Relaxed structures from a DFT study of a Si vacancy near the interface of SiO2 on the polar faces of 4H-SiC (model 4)

They can include metastable forms and reference structures, such as a clean host or a free molecule. Learned potentials proposed many of the starting structures, and made any amorphous part.

A periodic cell (C184H16O124Si235, charge -2, net moment 2 μB), relaxed in HSE06:
559
Lattice="10.6704 11.089 0 -11.524 11.089 0 -0.2095 -0.4619 25.8273" pbc="T T T"
C -0.883 9.21 0.569
C -1.31 20.3 0.568
C 0.761 3.329 0.728
C -2.215 4.122 0.662
C -3.923 9.96 0.686
C 7.175 9.959 0.681
C -9.88 11.479 0.734
C 1.219 11.479 0.735
C -1.79 12.211 0.731
C 9.31 12.211 0.736
C -4.817 13.006 0.706
C 6.282 13.006 0.702
C 0.334 14.42 0.726
C -2.642 15.212 0.663
C 2.947 5.53 0.792
C -0.043 6.279 0.774
C -3.051 7.029 0.812
C -6.028 7.733 0.848
C -8.913 8.56 0.78
C 2.186 8.558 0.779
C -6.917 10.662 0.765
C 4.181 10.662 0.765
C -5.604 15.804 0.827
C 5.494 15.801 0.826
C 2.518 16.62 0.8
C -0.47 17.37 0.782
C -3.481 18.12 0.812
C 5.065 7.739 0.853
C -7.755 13.661 0.851
C 3.343 13.659 0.852
Si 1.682 6.787 1.333
Si -1.325 7.518 1.334
Si 0.81 9.739 1.343
Si -2.177 10.456 1.273
Si 8.913 10.458 1.274
Si -5.207 11.238 1.275
Si 5.891 11.235 1.282
Si -3.074 13.46 1.317
Si 8.02 13.46 1.319
Si 1.254 17.876 1.33
Si -1.758 18.608 1.333
Si 0.377 20.832 1.332
Si 0.347 1.608 1.367
Si 2.479 3.819 1.379
Si -0.504 4.573 1.362
Si -3.472 5.302 1.399
Si 4.641 6.009 1.39
Si -4.325 8.237 1.403
Si 6.764 8.241 1.409
Si -8.176 11.93 1.4
Si 2.926 11.924 1.413
Si -0.078 12.694 1.362
Si 2.053 14.9 1.381
Si -0.93 15.658 1.362
Si -3.901 16.395 1.398
Si 4.218 17.09 1.387
Si -7.256 8.967 1.539
Si -6.081 14.148 1.541
Si 5.018 14.141 1.543
Si 3.834 8.974 1.562
C 0.365 1.597 3.249
C -0.495 4.556 3.248
C 1.662 6.788 3.221
C -1.332 7.523 3.233
C 0.793 9.721 3.231
C -2.187 10.459 3.192
C 8.914 10.459 3.192
C -5.173 11.216 3.208
C 5.926 11.216 3.193
C -0.068 12.69 3.237
C -3.055 13.439 3.224
C 8.044 13.439 3.224
C 1.237 17.879 3.238
C -1.759 18.614 3.234
C 0.37 20.812 3.23
C 2.491 3.811 3.271
C -3.472 5.292 3.281
C 4.655 6.018 3.283
C -4.32 8.256 3.282
C 6.775 8.258 3.284
C -8.168 11.933 3.283
C 2.931 11.933 3.286
C 2.064 14.9 3.273
C -0.921 15.647 3.251
C -3.899 16.383 3.281
C 4.23 17.104 3.282
C -7.286 8.984 3.368
C 3.803 8.99 3.38
C -6.047 14.149 3.369
C 5.052 14.147 3.37
Si 0.783 3.327 3.882
Si -2.191 4.058 3.889
Si 2.926 5.551 3.886
Si -0.043 6.293 3.868
Si -3.029 7.023 3.888
Si -6.008 7.739 3.929
Si 5.074 7.754 3.942
Si -0.905 9.238 3.868
Si -3.89 9.985 3.861
Si 7.195 9.991 3.868
Si -6.866 10.726 3.908
Si 1.226 11.437 3.881
Si -9.882 11.451 3.879
Si -1.77 12.19 3.853
Si 9.321 12.192 3.851
Si -4.743 12.923 3.898
Si 6.352 12.91 3.908
Si 3.333 13.65 3.933
Si -7.766 13.664 3.925
Si 0.358 14.407 3.885
Si -2.62 15.15 3.887
Si -5.603 15.893 3.928
Si 5.501 15.88 3.929
Si 2.506 16.626 3.88
Si -0.48 17.38 3.861
Si -3.467 18.118 3.889
Si 1.65 19.586 3.898
Si -1.342 20.329 3.863
Si 2.075 8.504 3.969
Si 4.222 10.723 3.984
C 1.081 11.582 5.704
C 9.329 12.191 5.749
C 0.787 3.318 5.763
C -2.19 4.055 5.772
C 2.941 5.527 5.766
C -0.084 6.265 5.754
C -3.045 7.017 5.773
C -6.021 7.753 5.798
C 5.071 7.759 5.802
C 2.021 8.394 5.762
C -0.924 9.233 5.753
C -3.899 9.983 5.757
C 7.224 9.975 5.761
C -6.871 10.721 5.786
C 4.338 10.775 5.773
C -9.876 11.452 5.764
C -1.788 12.19 5.75
C -4.748 12.926 5.784
C 6.374 12.952 5.789
C -7.746 13.658 5.795
C 3.359 13.672 5.797
C 0.361 14.421 5.766
C -2.616 15.142 5.772
C -5.595 15.888 5.798
C 5.503 15.891 5.798
C 2.507 16.633 5.764
C -0.484 17.376 5.752
C -3.467 18.107 5.773
C 1.65 19.59 5.776
C -1.33 20.329 5.753
Si 2.066 2.096 6.397
Si -0.915 2.823 6.398
Si 1.222 5.056 6.372
Si -1.761 5.776 6.388
Si -4.745 6.52 6.415
Si 6.336 6.536 6.412
Si 3.32 7.31 6.383
Si 0.395 8.008 6.377
Si -2.615 8.745 6.386
Si 8.48 8.752 6.385
Si -5.594 9.484 6.411
Si 5.464 9.524 6.396
Si -8.587 10.228 6.396
Si -0.491 10.946 6.389
Si 10.607 10.967 6.385
Si -3.472 11.697 6.408
Si 7.623 11.696 6.402
Si -6.453 12.438 6.418
Si 4.649 12.405 6.406
Si 1.66 13.177 6.403
Si -1.336 13.905 6.398
Si -4.318 14.654 6.413
Si 6.788 14.651 6.413
Si -7.316 15.397 6.392
Si 3.789 15.389 6.395
Si 0.794 16.138 6.379
Si -2.191 16.872 6.388
Si 2.935 18.352 6.397
Si -0.06 19.098 6.39
C -0.057 -0.116 8.28
C 2.074 2.102 8.283
C -0.911 2.82 8.305
C -3.884 3.566 8.314
C 1.223 5.043 8.262
C -1.77 5.777 8.283
C -4.759 6.522 8.299
C 6.339 6.521 8.297
C -7.736 7.264 8.284
C 3.362 7.255 8.28
C 0.354 7.999 8.282
C -2.625 8.746 8.283
C 8.481 8.746 8.282
C -5.597 9.486 8.311
C 5.511 9.486 8.309
C -8.584 10.229 8.287
C -0.492 10.97 8.281
C -3.472 11.698 8.307
C 7.632 11.699 8.306
C -6.449 12.433 8.312
C 4.66 12.446 8.312
C 1.65 13.199 8.285
C -1.338 13.908 8.305
C -4.313 14.65 8.311
C -7.304 15.386 8.274
C 3.793 15.392 8.275
C 0.797 16.137 8.265
C -2.192 16.868 8.281
C -0.06 19.098 8.284
C 2.514 10.232 8.466
Si -1.345 1.096 8.935
Si 0.793 3.337 8.911
Si -2.179 4.06 8.932
Si -5.178 4.789 8.909
Si 2.937 5.533 8.87
Si -0.056 6.273 8.877
Si -3.051 7.014 8.888
Si -6.034 7.76 8.918
Si 5.055 7.769 8.906
Si -9.013 8.499 8.891
Si 2.08 8.495 8.853
Si -0.911 9.246 8.887
Si -3.886 9.977 8.935
Si 7.205 9.978 8.929
Si -6.881 10.71 8.937
Si 4.227 10.715 8.909
Si -9.868 11.471 8.889
Si 1.228 11.472 8.871
Si -1.767 12.18 8.934
Si -4.743 12.93 8.94
Si 6.353 12.931 8.937
Si -7.736 13.672 8.893
Si 3.369 13.664 8.889
Si 0.371 14.421 8.911
Si -2.604 15.146 8.93
Si -5.607 15.883 8.905
Si 2.511 16.613 8.877
Si -0.482 17.359 8.882
Si -3.482 18.105 8.886
Si -1.344 20.341 8.891
C 2.939 5.509 10.743
C 2.513 16.601 10.746
C -1.347 1.091 10.847
C 0.793 3.34 10.812
C -2.171 4.063 10.842
C -5.185 4.784 10.796
C -0.051 6.265 10.756
C -3.059 7.013 10.76
C -6.039 7.764 10.815
C 5.058 7.764 10.81
C -9.013 8.495 10.77
C 2.08 8.487 10.765
C -0.912 9.257 10.771
C -3.887 9.981 10.841
C 7.215 9.981 10.84
C -6.883 10.703 10.847
C 4.226 10.708 10.85
C -9.86 11.482 10.761
C 1.229 11.49 10.763
C -1.778 12.181 10.846
C -4.743 12.932 10.84
C 6.36 12.933 10.842
C -7.731 13.663 10.765
C 3.368 13.665 10.765
C 0.365 14.432 10.813
C -2.6 15.153 10.839
C -5.613 15.873 10.793
C -0.477 17.359 10.756
C -3.486 18.103 10.758
C -1.336 20.347 10.772
Si 1.669 6.749 11.341
Si -1.331 7.513 11.317
Si 0.817 9.755 11.339
Si 1.242 17.837 11.344
Si -1.763 18.603 11.318
Si 0.368 1.608 11.405
Si 2.525 3.788 11.405
Si -3.482 5.287 11.409
Si -6.47 6.024 11.388
Si 4.624 6.029 11.383
Si -4.319 8.251 11.424
Si 6.773 8.255 11.42
Si -10.285 9.756 11.35
Si -8.156 11.97 11.427
Si 2.943 11.965 11.418
Si -0.059 12.696 11.406
Si -6.054 14.149 11.437
Si 5.045 14.144 11.437
Si 2.1 14.872 11.406
Si -3.911 16.378 11.406
Si -2.611 2.345 11.486
Si -0.468 4.584 11.489
Si -7.335 8.975 11.477
Si 3.759 8.979 11.462
Si -2.179 10.445 11.511
Si 8.915 10.446 11.512
Si -5.169 11.208 11.476
Si 5.929 11.209 11.477
Si -3.038 13.434 11.485
Si -0.895 15.673 11.488
C -1.341 7.51 13.135
C -1.768 18.6 13.135
C 1.705 6.691 13.186
C -10.243 9.806 13.192
C 0.853 9.806 13.187
C 1.278 17.783 13.185
C 0.354 1.612 13.265
C 2.644 3.66 13.309
C -3.522 5.274 13.294
C -6.492 6.029 13.26
C 4.605 6.029 13.257
C -4.314 8.244 13.317
C 6.782 8.245 13.316
C -8.116 12.127 13.346
C 2.98 12.128 13.344
C -0.077 12.704 13.266
C 2.217 14.75 13.311
C -3.95 16.364 13.291
C -2.627 2.359 13.413
C 3.736 8.976 13.449
C -5.172 11.211 13.379
C 5.929 11.212 13.382
C -3.057 13.449 13.411
C -6.215 14.099 13.356
C 4.883 14.098 13.358
C -0.438 4.61 13.497
C -7.361 8.975 13.453
C -2.173 10.412 13.543
C 8.926 10.411 13.545
C -0.866 15.701 13.495
Si -2.99 7.014 13.808
C -7.742 13.665 13.77
C 3.355 13.662 13.77
Si -3.42 18.105 13.806
Si -5.277 4.772 13.88
Si 2.938 5.458 13.859
Si 0.01 6.481 13.919
Si -6.005 7.707 13.918
Si 5.088 7.709 13.913
Si 1.907 8.426 13.905
Si -0.738 9.105 13.922
Si -9.85 11.513 13.857
Si 1.247 11.512 13.852
Si -5.706 15.864 13.877
Si 2.512 16.545 13.86
Si -0.419 17.57 13.917
Si 1.479 19.514 13.911
Si -1.168 20.194 13.924
Si -1.312 1.107 13.993
Si 0.868 3.285 13.951
Si -2.223 4.115 14.011
Si -6.907 10.756 13.961
Si 4.19 10.756 13.957
Si -1.741 12.196 13.992
Si -4.791 12.952 13.998
Si 6.308 12.95 14
Si 0.44 14.373 13.951
Si -2.652 15.205 14.009
Si -3.958 9.937 14.056
Si 7.138 9.937 14.057
H -7.76 13.679 14.862
H 3.336 13.677 14.862
C 0.39 8.015 15.13
C -0.038 19.103 15.131
O -2.659 6.981 15.422
O -3.083 18.069 15.419
O -5.44 4.896 15.511
O 2.817 5.425 15.495
O -5.733 7.5 15.536
O 5.364 7.499 15.532
O -10.021 11.535 15.507
O 1.072 11.536 15.504
O -5.866 15.984 15.509
O 2.387 16.52 15.496
O -1.036 1.208 15.627
O 0.89 3.017 15.597
O -2.479 4.356 15.639
O -6.857 10.669 15.607
O 4.241 10.669 15.604
O -1.467 12.299 15.626
O -4.606 13.008 15.632
O 6.496 13.012 15.634
O 0.459 14.108 15.598
O -2.908 15.444 15.636
O -4.346 9.857 15.685
O 6.753 9.855 15.687
Si 0.473 1.537 16.158
H 0.397 8.076 16.211
Si 0.044 12.626 16.155
H -0.035 19.161 16.212
Si -2.639 5.75 16.475
Si -5.489 6.202 16.486
Si 5.607 6.202 16.483
Si -3.067 16.838 16.473
Si -5.662 10.207 16.603
Si 5.435 10.207 16.601
Si 2.897 5.49 17.099
Si 2.47 16.58 17.1
Si -4.812 12.929 17.226
Si 6.287 12.929 17.227
O -4.055 6.022 17.276
O -4.483 17.112 17.274
O -1.321 5.752 17.4
O -1.748 16.84 17.397
O 1.443 6.092 17.521
O -6.794 6.26 17.454
O 4.304 6.257 17.453
O 1.016 17.181 17.523
O -5.287 11.439 17.567
O 5.81 11.439 17.565
O -6.013 13.943 17.572
O 5.088 13.945 17.575
O 0.568 1.456 17.749
O 0.138 12.545 17.747
O -6.25 9.2 17.756
O 4.848 9.201 17.756
O 3.193 4.11 17.893
O 2.769 15.2 17.891
Si -0.023 6.213 18.223
O -3.528 13.105 18.211
O 7.571 13.103 18.214
Si -0.451 17.302 18.221
O -0.343 7.769 18.561
Si -7.059 14.522 18.646
Si 4.04 14.523 18.647
O -0.771 18.859 18.556
O -0.597 10.385 19.127
O -1.024 21.474 19.126
Si 0.237 0.877 19.213
Si -0.189 11.966 19.211
Si -6.528 9.62 19.31
Si 4.57 9.622 19.309
O 0.046 5.253 19.544
O -7.591 10.828 19.48
O 3.505 10.83 19.478
O -7.777 13.378 19.483
O 3.32 13.38 19.482
O -0.384 16.343 19.544
Si -0.023 8.955 19.61
Si -0.452 20.044 19.607
O -6.129 15.399 19.665
O 4.969 15.402 19.666
O -0.992 1.766 19.798
O -9.523 9.01 19.754
O 1.576 9.01 19.756
O -1.421 12.853 19.796
Si -3.039 13.046 19.77
Si 8.058 13.046 19.773
O -5.146 9.978 20.009
O 5.951 9.983 20.008
O -9.941 12.035 20.113
O 1.156 12.038 20.11
O 2.246 6.472 20.228
O -7.084 8.365 20.178
O 4.016 8.366 20.177
Si -8.323 12.069 20.2
Si 2.774 12.07 20.198
O 1.815 17.561 20.229
O -3.184 3.366 20.379
O -3.61 14.454 20.378
Si -8.58 8.023 20.619
Si 2.52 8.023 20.62
O -3.588 11.841 20.721
O 7.514 11.841 20.725
Si 1.077 5.467 20.755
Si -5.085 14.98 20.846
Si 6.012 14.983 20.847
Si 0.646 16.554 20.755
O 8.246 9.278 20.95
O -2.85 9.281 20.953
O -0.535 8.497 21.075
Si -4.047 10.338 21.093
Si 7.05 10.337 21.095
O -0.963 19.583 21.07
O 1.79 4.164 21.403
O 1.359 15.253 21.403
O -5.727 13.699 21.586
O 5.37 13.702 21.586
O -2.52 6.762 21.743
O -2.948 17.846 21.739
Si -1.943 8.271 21.813
O -7.883 12.195 21.764
O 3.213 12.197 21.762
Si -2.372 19.355 21.807
O -4.54 5.15 21.853
O -4.968 16.235 21.853
O 0.385 6.194 22.022
O -0.047 17.281 22.022
O -8.961 8.211 22.195
O 2.14 8.21 22.196
Si -6.954 13.274 22.523
Si 4.143 13.275 22.523
O -4.565 10.064 22.608
O 6.534 10.061 22.608
Si -3.609 6.108 22.756
Si -4.037 17.195 22.754
Si 2.427 4.375 22.899
O -7.74 14.627 22.929
O 3.356 14.629 22.928
Si 1.999 15.463 22.898
Si 1.378 7.031 23.026
Si 0.948 18.118 23.022
O 2.589 5.952 23.297
O 2.162 17.043 23.294
O -4.471 7.379 23.373
O 6.627 7.376 23.368
O -1.899 8.581 23.412
O -2.322 19.663 23.407
Si -4.863 8.943 23.749
Si 6.233 8.939 23.75
O -2.873 5.173 23.893
O -6.323 12.666 23.891
O 4.774 12.669 23.89
O -3.299 16.259 23.892
O -6.468 9.033 23.97
O 4.631 9.031 23.972
O 0.977 1.425 24.135
O -0.981 3.262 24.112
O 1.471 3.906 24.081
O -0.013 10.064 24.096
O 0.559 12.516 24.136
O -3.875 13.643 24.073
O 7.221 13.647 24.069
O -1.406 14.349 24.113
O 1.042 15.001 24.082
O -0.439 21.148 24.095
O 0.325 7.474 24.168
O -8.558 10.744 24.171
O 2.543 10.741 24.169
O -0.097 18.561 24.172
Si -0.718 8.688 24.536
Si -1.147 19.772 24.532
Si -2.451 3.736 24.602
Si -2.875 14.823 24.602
Si 0.465 2.844 24.715
Si -10.054 11.094 24.712
Si 1.05 11.093 24.715
Si 0.042 13.932 24.714
Si -7.636 9.625 24.908
Si 3.461 9.622 24.915
Si -5.257 13.378 24.887
Si 5.841 13.377 24.888
O -4.074 9.448 25.069
O 7.034 9.434 25.065
O -8.649 8.333 25.235
O 2.443 8.334 25.231
O 5.318 14.933 25.25
O -5.78 14.931 25.251
H 2.78 5.074 25.53
H -0.262 5.805 25.508
H -3.299 6.561 25.55
H -1.995 11.759 25.46
H 9.109 11.764 25.465
H 2.342 16.165 25.538
H -0.68 16.895 25.516
H -6.298 7.28 25.584
H 4.79 7.29 25.589
H -7.896 13.208 25.587
H 3.2 13.205 25.588
H -3.73 17.654 25.55
